Within r²SCAN, a Σ11(332) GB in Cu with interstitial O (site 1) and substitutional S (compressed site) is found to have a segregation energy per defect of -0.497 eV and an excess volume of 0.841 Å.
Within r²SCAN, the Σ5(310) boundary in a bicrystal of rhodium is found to have a boundary energy of 1.48 J/m², an excess volume of 0.342 Å and a specific resistance of 0.5057 fΩ m².